r2SCAN+rVV10 predicts that the band of the Si-N stretch of NH2 bonded to Si (3 modes per cell) at the reacting site before the step N-H* + Hf(OMe)4 → N-Hf(OMe)3* + MeOH on β-Si3N4(0001) surface terminated with 6.0 NH2 and 6.0 NH per nm² (lateral cell size 1.5 nm²) has a mean length of the bonds involved in the stretch of 1.728 Å and a bond-projected interatomic force constant in Cartesian coordinates of 20.2 eV/Å².
rev-vdW-DF2 gives the band of the Si-O stretch of OH bonded to Si and Y (one mode per cell) at the reacting site after the step Y-O-H* + HfCl4 → Y-O-HfCl3* + HCl (earlier: YCp3 binds at O-H and loses Cp as CpH, then H2O replaces the grafted group's Cp with OH, releasing CpH (twice)) on α-cristobalite SiO2(101) surface with 4.9 single silanol groups per nm² (lateral cell size 1.6 nm²) (remark: one OH had gained or lost an atom beforehand, which the equation doesn't show; the product may have lower forms) a mean length of the bonds involved in the stretch of 1.658 Å.
DFT (PBEsol) predicts that the band of the Hf-F stretch of F bonded to Hf and Mo (mixed with the Mo-F stretch of F bonded to Hf and Mo; the 2nd highest in wavenumber of 3 such; one mode per cell) at the reacting site after the step MoF6 → MoF5* + F* on clean (-111) surface of HfO2 in the monoclinic phase (lateral cell size 1.3 nm²) (remark: other bonds also changed, which the equation doesn't show; the product may have lower forms) has a mean length of the bonds involved in the stretch of 2.107 Å.
DFT (PBEsol) gives the band of the C-C stretch of CH bonded to two C and Ru (the 3rd highest in wavenumber of 3 such; 3 modes per cell) at the reacting site after the step RuCp2 → C10H9Ru* + H* (RuCp2 dissociates at a C-H bond of a ring) on Ru(0001) with 0.25 ML of O in hcp hollows, (2×2) (lateral cell size 1.0 nm²) (remark: the product may have lower forms) a mean length of the bonds involved in the stretch of 1.443 Å.
rev-vdW-DF2 gives the band of the antisymmetric Al-N stretch of N bonded to three Al and Si (mixed with the skeletal bend at Al bonded to four N; the higher in wavenumber of 2 such; 2 modes per cell) at the reacting site after the step SiMe3(NMe2) → SiMe3* + NMe2* on AlN(10-10) (bare) (lateral cell size 0.9 nm²) (remark: the product may have lower forms) a mean length of the bonds involved in the stretch of 1.935 Å.
r2SCAN+rVV10 predicts that the band of the O-H stretch of OH bonded to two Zn (one mode per cell) at the reacting site before the step O-H* + MoO2Cl2 → O-MoO2Cl* + HCl on amorphous InGaZnO4 slab bearing 6.9 OH per square nanometer of surface (lateral cell size 1.2 nm²) (remark: one small patch, and a learned potential made the glass) has a mean length of the bonds involved in the stretch of 0.965 Å and a bond-projected interatomic force constant in Cartesian coordinates of 48.8 eV/Å².
r2SCAN+rVV10 gives the band of the antisymmetric Si-C stretch of CH3 bonded to Si (mixed with the rock of CH3 bonded to Si; the lower in wavenumber of 2 such; one mode per cell) at the reacting site after the step SiMe2(NMe2)2 → SiMe2(NMe2)* + NMe2* on pristine (0001) facet of alpha-Al2O3 (lateral cell size 1.4 nm²) (remark: other bonds also changed, which the equation doesn't show; the product may have lower forms) a mean length of the bonds involved in the stretch of 1.852 Å, a bond-projected interatomic force constant in Cartesian coordinates of 15.4 eV/Å² and a contribution of the assigned motion to the band of 46 %.
r2SCAN+rVV10 gives the band of the symmetric C-H stretch of CH3 bonded to Si (one mode per cell) at the reacting site after the step SiHMe3 → SiMe3* + H* on clean (110) surface of molybdenum (lateral cell size 1.1 nm²) (remark: the product may have lower forms) a mean length of the bonds involved in the stretch of 1.096 Å and a bond-projected interatomic force constant in Cartesian coordinates of 29.8 eV/Å².
r2SCAN+rVV10 predicts that the band of the Si-N stretch of N bonded to two C and Si (mixed with the N-C stretch of CH3 bonded to N; one mode per cell) at the reacting site after the step Hf(NEtMe)4 → Hf(NEtMe)3* + NEtMe* on clean p(2×2)-reconstructed Si(100) surface with asymmetric dimers (lateral cell size 1.2 nm²) (remark: the product may have lower forms) has a mean length of the bonds involved in the stretch of 1.742 Å, a bond-projected interatomic force constant in Cartesian coordinates of 18.8 eV/Å² and a contribution of the assigned motion to the band of 47 %.
r2SCAN+rVV10 gives the band of the antisymmetric Pt-C stretch of CH3 bonded to Pt (one mode per cell) at the reacting site after the step Pt(MeCp)Me3 → C9H15Pt* + H* (Pt(MeCp)Me3 dissociates at a C-H bond of the ring's methyl) on iridium(111) carrying a quarter monolayer of oxygen in fcc hollows, (2×2) (lateral cell size 1.0 nm²) (remark: the product may have lower forms) a mean length of the bonds involved in the stretch of 2.052 Å and a bond-projected interatomic force constant in Cartesian coordinates of 10.7 eV/Å².